Simulation summary

Ti2AlC (space group P63/mmc), P trapped at a vacancy of C, P next to 6 Ti by RPBE on rescaled r2SCAN geometries (remark: not checked against measurements) => interstitial P–vacancy binding energy without zero-point correction (positive = attractive) 1.68 eV, trapping energy of interstitial phosphorus at the vacancy (positive if trapping is favourable, including r2SCAN zero-point energy) 1.65 eV
surface reaction cyclo[C(CH₃)N(CH₃)SiN(CH₃)](ads) → SiN(C(CH₃)(NCH₃))(CH₃)(ads) on Ni(111) by harmonic transition-state theory on rev-vdW-DF2 (remark: this method missed its lab check on barriers) => log₁₀ of the forward rate constant k_f (s⁻¹) at 200 °C 8.8, log₁₀ of the forward rate constant k_f (s⁻¹) at 300 °C 9.6, log₁₀ of the forward rate constant k_f (s⁻¹) at 400 °C 10.1, common logarithm of the rate constant of the back reaction in s⁻¹ at 300 °C 6.7
layered hexagonal (held flat) GaN with Lu on 33.3% of the cation sites, clamped to the wurtzite phase's (0001) plane at -2% biaxial strain, one quasi-random Ga32Lu16N48 cell by GGA-PBEsol (remark: not checked against measurements) => energy above the wurtzite film 422.9 meV per formula unit
hafnium zirconate (HfZrO₄) (space group Pc), aluminum-nitrogen pair (Al_Zr–N_O), polar orthorhombic phase, Hf and Zr in alternate (001) planes, charge +3, spin 1/2, on the O site with 1 Hf and 2 Zr at a mean 2.11 Å, about C1 symmetry, nucleus: O with 1 N at 1.35 Å and 2 Hf at 2.22 to 2.30 Å, 1.35 Å from the atom with the most spin by PBEsol on HSE06 geometries => ¹⁷O isotropic hyperfine coupling constant -6.32 MHz, anisotropic ¹⁷O hyperfine coupling constant b (A∥ = a + 2b) -22.4 MHz, eQV_zz/h at the ¹⁷O nucleus -12.2 MHz, Voronoi spin population of the atom 0.132 electrons
MgZnSe₂ (space group P4̄m2), gadolinium replacing zinc, alloy with ordered site occupancies by DD-RSH-CAM => minimum Gd–Se interatomic distance in charge state -1 2.74 Å, Δr(Gd) from the lattice site, q = -1 0.27 Å
gas-phase dissociative ionization e⁻ + NbF4(NHtBu) → NbF4⁺ + NHtBu + 2 e⁻ by r2SCAN-D4//ωB97X-D3(BJ) (remark: not checked against measurements) => 0 K thermochemical threshold energy 11.32 eV
Ni impurity at the coincidence-matched Cu(111)/bilayer-graphene heterointerface, 1 solute per 0.66 nm², 12:13 surface-cell coincidence, twist 16.1°, graphene strain -1.5% and -1.5% by r2SCAN+rVV10 (remark: not checked against measurements; an idealized interface, with no sites tried inside the graphene) => E_seg^FS, solute from a bulk substitutional site in Cu to the Cu fracture surface (negative = binding) 0.03 eV
gas-phase dissociative electron attachment e⁻ + Co(CO)2(NO)(PMe3) → Co(CO)(NO)(PMe3)⁻ + CO by ωB97M-V//ωB97X-D3(BJ) (remark: not checked against measurements; spin-contaminated) => 0 K thermochemical threshold energy 0.55 eV
reaction Al(CH₃O)I* → AlI* + CH₃O* on Al-terminated D0₂₃-ZrAl₃(110) by harmonic transition-state theory on optB88-vdW//rev-vdW-DF2 (remark: the same calculation in rev-vdW-DF2 missed its lab check on barriers) => log₁₀ of the forward rate constant k_f (s⁻¹) at 200 °C 4.7, log₁₀ of the forward rate constant k_f (s⁻¹) at 300 °C 6.0, log₁₀ of the forward rate constant k_f (s⁻¹) at 400 °C 7.0, log10 of the reverse rate constant in s⁻¹ at 300 °C, per site at unit coverages 8.9
cleavage of the ring SiH(OH)(SiH₂)₅ at its SiH(OH)-SiH₂ Si-Si bond by OH⁻ in water, as a cluster model for amorphous silicon, 3 additional explicit water molecules, 1 M etchant, associative mechanism by LC-ωPBE-D3(BJ)/SMD//B3LYP-D4 (remark: this method missed its lab check) => Gibbs free energy barrier at 25 °C (largest rise from the reactants or any preceding minimum) 57.0 kJ/mol, lg(k/s⁻¹) per bond from Eyring theory at 25 °C and c(etchant) = 1 mol/L 2.8
TiSi2 (space group Cmcm), dissolved Pd, rich limits set by the pure elements or spontaneous vacancies, ignoring other compounds by PBEsol on r2SCAN geometries (remark: not checked against measurements) => activation energy for interstitial diffusion at equilibrium under Ti-rich conditions, referenced to the most stable site 5.75 eV, activation energy for interstitial diffusion at equilibrium under Si-rich conditions, referenced to the most stable site 4.74 eV
BN (space group F-43m), Be on B's site next to a vacancy of N, in its lowest form at each charge by HSE (remark: not checked against measurements) => charge-state transition level (2+/+) referenced to the VBM 1.01 eV, pressure coefficient of the energy separation from the VBM up to the (+2/+1) level -17 meV/GPa, ∂(E_CBM − ε(+2/+1))/∂P 20 meV/GPa
interstitial H near the interface of non-crystalline SiO₂ on β-Ga₂O₃(2̄01), 0.1 Å into the β-Ga2O3 from interface 2, bonded to 1 O at charge +1, bonded to 1 Ga at charge -1 by HSE (remark: one site in one model; the H stays a proton, with its electrons on the stack's own atoms; this method missed its lab check) => one third of the trace of the 69Ga hyperfine tensor A, atom with the most spin, charge state 0 5625.5 MHz
Si(100)-(2×1), with one Cl on each dimer atom, etch step (*Si)2SnCl2 + Cl(g) → (*Si)SnCl3 + *Si• (Cl• breaking the Sn-Si back bond, from the Sn side; once the site has reacted with 1 Cl2; Sn in place of the reacting Si atom), 1.18 nm² cell by r2SCAN+rVV10 (remark: this method missed its lab check on barriers; a structure isn't fully relaxed; includes the strain of a crowded layer; its electronic state is in doubt; semilocal DFT tends to lower or remove radicals' barriers) => intrinsic activation energy (relative to the adsorbed reactant) 0.07 eV, backward reaction barrier 1.42 eV, overall barrier height, max(E_j − E_i) for state j after state i 0.07 eV
4H-carborundum (space group P6₃mc), phosphorus-carbon pair (P_C–Cᵢ), C_h site, net magnetic moment 0 μB when the charge is +1 and 1 μB when it is 0 by r²SCAN (remark: may be a broken-symmetry spin state; it has rearranged away from the named sites; such values missed their lab check) => Franck–Condon shift d_FC in charge state +1, from the geometry of charge state 0 1.20 eV, S_HR in charge state +1, from the geometry of charge state 0 29, effective phonon energy ħΩ in charge state +1, along the +1/0 configuration coordinate 40 meV, Franck–Condon shift d_FC in charge state 0, from the geometry of charge state +1 0.51 eV, S_HR in charge state 0, from the geometry of charge state +1 9.1, effective phonon energy ħΩ in charge state 0, along the +1/0 configuration coordinate 50 meV
surface reaction HCOOH_ads → HCOO_ads + H_ads on Mo(110) with 1.7 × 10¹⁴ cm⁻² of preadsorbed C₆H₆, supercell area of 1.75 nm² by r2SCAN+rVV10//rev-vdW-DF2 (remark: the same calculation in rev-vdW-DF2 missed its lab check on clean surfaces' barriers; the clean surface's cell may differ in width) => difference in gas-referenced transition-state energy between the covered and clean surfaces (covered − clean) -0.09 eV
SiO₂(101) (α-cristobalite, 4.9 single silanols/nm²), band of the C-C stretch of CH bonded to two C and Hf (the lower in wavenumber of 2 such; 2 modes per cell) at the reacting site after the step O-Hf(C5H5)2Cl* + H2O → O-Hf(C5H5)2(OH)* + HCl (earlier: HfCp2Cl2 binds at O-H and loses Cl as HCl), 1.6 nm² surface cell by rev-vdW-DF2 (remark: not checked against measurements; the product may have lower forms) => infrared intensity per cell for polarization perpendicular to the surface 3.2 km/mol
Si₀.₅Ge₀.₅(100)-(2×1):Cl surface with one Cl bonded to each dimer atom, one impact of a neutral 50 eV Kr atom, incident at 0° to the surface normal, trajectory 0.53 Å from Cl (height 2.0 Å above the top) and 1.22 Å from a top-level Ge, 0 K slab, depth zero at the host's highest atom and increasing inward by r2SCAN molecular dynamics (remark: the slab is thin for this impact; one trajectory, not a mean) => depth of the incident particle at 35.6 fs -2.68 Å, depth of the incident particle at 48.1 fs -2.24 Å, depth of the incident particle at 110 fs -0.47 Å, depth of the incident particle at 201.1 fs -0.52 Å, depth of the incident particle at 297.1 fs -2.14 Å, depth of the incident particle at 417.1 fs -4.49 Å
amorphous form of Ga₂O₃, O atom (bonded to 3 Ga; 2.87 Å from the defect) at an O vacancy with one H 3.0 Å away (charge -1; as H on metal; the missing O was bonded to 3 Ga; the metals nearest to the vacant site are Ga at 1.5 Å, Ga at 1.8 Å, Ga at 2.3 Å, Ga at 3.2 Å and Ga at 3.5 Å) by r²SCAN (remark: such values missed their lab check; a learned potential made the glass; metals trap two of the electrons) => electric quadrupole coupling constant C_Q of the O-17 nucleus 4.24 MHz, η_Q 0.54
amorphous In-Ga-Zn oxide (In:Ga:Zn = 1:3:2), O atom (bonded to 2 Ga and 1 Zn at 1.84 to 1.97 Å), defect-free, quenched sample 6 by HSE06 on r2SCAN geometries (remark: such values missed their lab check; a learned potential made the glass) => electric quadrupole coupling constant C_Q of the O-17 nucleus 4.97 MHz
bare hexagonal La₂O₃(0001), ordered monolayer of the thiol C10H5F17S (R-SH → RS* + H*, R = 1H,1H,2H,2H-perfluorodecyl, H* on a surface anion) by rev-vdW-DF2 (remark: not checked against measurements; a small difference, which magnifies errors; at one density or more, includes a rearrangement of the surface) => differential reaction energy per molecule from 2.49 to 2.99 molecules/nm² (negative = favorable) -1.3 eV, differential reaction energy per molecule from 2.99 to 3.74 molecules/nm² (negative = favorable) -2.8 eV
2×1-reconstructed Ge(100) with OH and H sharing each dimer and no alternation of the OH side along the row, reaction O-H* + MgCp2 → O-Mg(C5H5)* + CpH (first ligand exchange), 1.28 nm² supercell by HSE06-D3(BJ)//r2SCAN+rVV10 (remark: not checked against measurements) => adsorption energy of the reactant before it reacts (negative values mean binding) -1.15 eV, reaction energy after desorption of the gaseous product, relative to the separated reactants -0.64 eV, reaction energy for the lowest-energy site found, between separated reactants and separated products -0.77 eV, product-complex energy relative to the separated reactants (products adsorbed, not yet desorbed) -0.98 eV, ΔE_des of the gaseous product 0.34 eV
zinc-blende InAs (space group F-43m), interstitial Zn, charge +2, no free-carrier scattering, 1e20 defects/cm³ by r2SCAN + T-matrix and Boltzmann transport (remark: this method missed its lab check on dopants that give free carriers; the defect's scattering is probably a little low; the host's gap nearly or wholly closes in this functional) => κ_lat at room temperature with defect-induced IFC changes alone (defect mass set to zero) 16.1 W/m·K
gas-phase dissociative ionization e⁻ + Ti(NHMe)(NMe2)3 → Ti(NMe2)3 + NHMe⁺ (rearranged) + 2 e⁻ by B2GP-PLYP-D3(BJ)//ωB97X-D3(BJ) (remark: not checked against measurements) => 0 K thermochemical threshold energy 9.75 eV
hexagonal gallium(III) nitride, manganese-oxygen pair (Mn_Ga–O_N), charge +1, spin 2, about Cs symmetry, nucleus: Ga with 4 N at 1.94 to 1.95 Å, 3.11 Å from the atom with the most spin, mean of 2 alike by PBEsol on HSE06 geometries (remark: the isotropic part lacks core polarization) => gallium-69 contact hyperfine constant 17.5 MHz, ⁶⁹Ga anisotropic hyperfine parameter b (A∥ = a + 2b) 1.25 MHz
SnO2 (space group P42/mnm), rutile-type structure, in tension along [100], other stresses relaxed by r²SCAN => ΔV/V_0 at 15% tensile strain 3.6 %, ΔV/V_0 at 17.5% tensile strain 4.3 %, ΔV/V_0 at 20% tensile strain 5.2 %, ΔV/V_0 at 22.5% tensile strain 6.3 %
monoclinic ZrO2 (space group P21/c), Ru on Zr's site, charge -1, spin 1/2, about C1 symmetry, nucleus: Ru with 6 O at 1.99 to 2.23 Å, part of the defect and with the most spin by DD-PBE0 on HSE06 geometries (remark: transition-metal guests' couplings missed their lab check; the orbital term is left out, and may be large) => one third of the trace of the ¹⁰¹Ru hyperfine tensor 72.5 MHz, b(¹⁰¹Ru) [A∥ = a + 2b] 29.3 MHz
Si vacancy with added H near the interface of nitrided SiO2 on 4H-SiC(11-20), d = 2.2 Å into 4H-SiC from interface 1 by HSE (remark: one site in one model; the passivant doesn't stay bonded at the defect; the defect moves or rebonds away from this site; its rebonding leaves an atom further out short of a bond; its depth differs with its charge) => net spin moment of the cell at charge +3 0.00 μ_B, length of the shortest bond formed by the H atom, with N, charge state +3 1.037 Å, intrinsic atomic orbital (IAO) partial charge of H in charge state +3 0.32 e
amorphous Si₃N₄ surface terminated with 4.3 NH₂ and 4.3 NH per nm², etch step (*N)2(*NH)Si(NH2) + HF(g) + H2O(g) → (*N)2(*NH)SiF + H2O(g) + NH3(g) (HF replacing NH2, with H2O as the proton's relay), initial coordination shell of the reacting Si: 4 N at 1.71, 1.71, 1.81 and 1.85 Å, scissile bond 1.71 Å, supercell area 1.16 nm² by RPBE//r2SCAN+rVV10 (remark: not checked against measurements; its edge-sharing tetrahedra may be unusually reactive; one patch of a glass that a learned potential made; one site of one small amorphous model; the surface is metastable, as it has a lower form) => relative energy of the separated products (separated reactants = 0) -1.11 eV, adsorbed product complex energy with respect to the isolated reactants -1.43 eV, combined desorption energy of the two volatile products 0.32 eV
polar orthorhombic (Pca21) Hf₀.₂₅Zr₀.₇₅O₂ with Ga on 6.25% of the cation sites and compensating vacancies on 1.56% of the O sites, σ = 0, Zr₂₃Hf₇Ga₂O₆₃ SQS (one configuration), homogeneous P reversal through Pbcm, O anions traversing the metal planes by DFT-LDA (remark: the same calculation in r2SCAN+rVV10 missed its lab check; real films switch at far lower fields) => homogeneous-switching coercive field from the path's steepest slope, forward 16.2 MV/cm, E_c (intrinsic, max. path slope, backward) 14.6 MV/cm
extra C atom at an interstitial site near the amorphous Al₂O₃/amorphous InGaZn₄O₇ interface, 5.7 Å into the amorphous InGaZn4O7 from interface 2, bonded to 3 O at charge +4, bonded to 1 In + 2 O at charge +2 by HSE (remark: one site in one model; one charge is only metastable; the glass itself may hold the carrier; includes a wider rearrangement of the stack; not converged with the cell's size; an unsure charge correction; its depth differs with its charge; this method missed its lab check; includes rebonding) => ΔQ (+4/+2) 33.6 amu^½ Å
gaseous Mn(CO)(OH2), name: aqua(carbonyl)manganese by ωB97M-V//ωB97X-D3(BJ) (remark: not checked against measurements; spin-contaminated; a ground state's spin is unsure) => AEA to a weakly bound anionic complex of fragments 0.76 eV